Calculated properties

At the G0W0 from r2SCAN (with r2SCAN's spin-orbit coupling added) level, Pb2TiS4 [Pbam] shows a calculated minimum direct band gap (G0W0+SOC) of 1.38 eV and a calculated E$_g$,dir − E$_g$ (G0W0+SOC) of 0.10 eV.
At the G0W0 from r2SCAN level, ScBeAlSiC$_3$ [P6$_3$mc, hexagonal] shows a calculated minimum direct band gap (G0W0+SOC) of 2.26 eV and a calculated E$_g$,dir − E$_g$ (G0W0+SOC) of 1.31 eV.
According to G0W0 from r2SCAN (with r2SCAN's spin-orbit coupling added), Bi8Mo7Se14S12 [P3] has a calculated minimum direct band gap (G0W0+SOC) of 0.25 eV and a calculated E$_g$,dir − E$_g$ (G0W0+SOC) of 0.00 eV.
According to G0W0 from r2SCAN (with r2SCAN's spin-orbit coupling added), Ga$_4$O$_5$F$_2$ [C2/m, monoclinic] has a calculated minimum direct band gap (G0W0+SOC) of 5.33 eV and a calculated E$_g$,dir − E$_g$ (G0W0+SOC) of 0.10 eV.